Computed values

Within r²SCAN, monoclinic ZnAg (Cm) is found to have a smallest zinc–zinc separation d<sub>min</sub> of 2.67 angstrom and a shortest Ag–Zn bond length of 2.69 angstrom.
Within r2SCAN+rVV10, monoclinic InNa<sub>3</sub>Rb<sub>2</sub>Br<sub>6</sub> (C2/m) is found to have a hole eff. mass (23° from c) of 0.81 mₑ, a hole mass 12° off [101] of 1.8 mₑ and a m<sub>h</sub>* (∥ b) of 3.9 mₑ.
monoclinic Zn<sub>4</sub>P<sub>6</sub>Se<sub>18</sub> (C2/m) was studied in r2SCAN+rVV10, where its volume equals 25.6 Å3/atom.
tetragonal SnAu<sub>4</sub>Ba<sub>2</sub>Ge<sub>3</sub> (P-4m2) was studied in r²SCAN, where its density of electronic states at ε<sub>F</sub> equals 0.40 per eV per atom.
orthorhombic Ni<sub>2</sub>TaB<sub>2</sub> (Cmc2<sub>1</sub>) was studied in r²SCAN, where its colour parameter L* equals 77, its a* value equals 2, its colour coordinate b* equals 4 and its C* (CIELAB color) equals 5.
Within r²SCAN, LaSi2 (P6/mmm) is found to have a volume of 21.7 Å3/atom.
tetragonal Ga<sub>3</sub>AgSr (I-4m2) was studied in r²SCAN, where its volume equals 21.1 Å3/atom.
trigonal Ag<sub>3</sub>P<sub>2</sub>S<sub>8</sub> (P-3m1) was studied in r2SCAN+rVV10, where its total magnetic moment per atom equals 0.22 μB per atom.